| Formula | Symmetry | Case | Theory | Remark | Substitutional energy [eV] |
|---|---|---|---|---|---|
| HfWSi | Pnma, No. 62 | antimony on the silicon site, 1-in-8 replacement | GGA-PBEsol | - | 2.21 |
| NbW3Se5Te3 | P3m1 | Br substituting for Se (site 3 of 5), 1 in 15 | r²SCAN | doubtful: it includes the strain energy of another functional's geometry | 1.52 |
| D019 Ni3Sn | - | iron on the tin site, 1-in-6 replacement | HSE06 | doubtful: the cells may be in different spin or electronic states, so their differences needn't come from the stated change | -0.80 |
| MgSb2P2O10 | P1, No. 1 | germanium on the phosphorus site (site 1 of 2), 1-in-6 replacement | GGA-PBEsol | - | 3.23 |
| WAl5 | P6322, No. 182 | niobium on the tungsten site, 1-in-6 replacement | HSE06 | - | -0.72 |
| VFe4AlSi2 | R-3m, No. 166 | molybdenum on the vanadium site, 1-in-4 replacement | LDA | doubtful: it includes the strain energy of another functional's geometry | 1.72 |
| ordered ZrPtGa0.5Al0.5 | P-6m2, No. 187 | germanium on the gallium site, 1-in-6 replacement | PET-OMat-S (machine-learned potential) | - | 0.17 |
| tribarium silicate | I4/mcm, No. 140 | iron on the silicon site, 1-in-4 replacement | r²SCAN+rVV10 | - | 6.12 |